Computed values

crystal, symmetry, case, theory, remark, result
MnFe2Pt4Ni5, Pmm2, -, SevenNet-l3i5 (machine-learned potential), -, volume per atom 12.8 Å^3/atom
RbNbF3, Pm-3m, at 12 GPa, DFT-PBE, -, volume per atom 14.7 Å^3/atom
MoWP2I2, P-6m2, -, PBE+D3(BJ), -, density of states within about 0.2 eV of the Fermi energy 0.672 states/eV per atom
Hf2Zr2NbO10, R-3m, -, DFT-PBEsol, doubtful, density of states within about 0.4 eV of the Fermi energy 0.267 states/eV per atom
LaY, P-6m2, -, MACE-MPA-0 (machine-learned potential), -, Hill-averaged shear modulus GH 15.77 GPa; modulus of elasticity (Hill average) 41.09 GPa; c11 54.49 GPa; c12 24.73 GPa; c13 21.45 GPa; c33 69.13 GPa
Li2PdAl, F-43m, -, DFT-PBEsol, -, B0 74 GPa
Hg4Te3Se, P-43m, on the lattice of Cd4Te3Se, DFT-PBE, -, min. optical phonon freq. at Γ (imag. as negative) 11.07 cm^-1
RuPt, P4/mmm, -1.6% biaxial strain in the (001) plane, DFT-r2SCAN, without LO-TO splitting, top zone-centre optical mode 209 cm^-1
MgZn4O5, P3m1, +1% uniaxial strain along [1-100], PET-OMat-S (machine-learned potential), -, volume per atom 12.4 Å^3/atom
CdHgPCl, Pmm2, "+2.4% biaxial strain in the (010) plane, other dimensions held", PBEsol+D3, -, calculated direct band gap 1.110 eV
TaSiC2, P63mc, -, DFT-PBEsol, -, volume per atom 12.2 Å^3/atom
Nb3Mn8Si, P3m1, -, DFT-PBE, -, volume per atom 12.8 Å^3/atom
Al4AsSb3, R3m, -, DFT-PBEsol, -, lattice parameter along the a axis 4.271 Å; length of lattice vector c 41.86 Å; mass density 4.130 g/cm^3; avg. NN distance rNN 2.585 Å; d_min(Al–first shell) 2.467 Å; maximum distance from Al to its first-shell neighbors 2.663 Å
Bi2Te3, -, sheet, revPBE+D3, -, ionization potential (IP) 5.28 eV
MoSi2-type Au2Al, I4/mmm, -2% uniaxial strain along [001], revPBE, -, density of states within about 0.2 eV of the Fermi energy 0.250 states/eV per atom; ⟨vF⟩ 11.33 10⁵ m/s
Ag2Cu3, R-3m, -, DFT (LDA), doubtful: it includes the strain energy of another functional's geometry, formation energy 0.13 eV/atom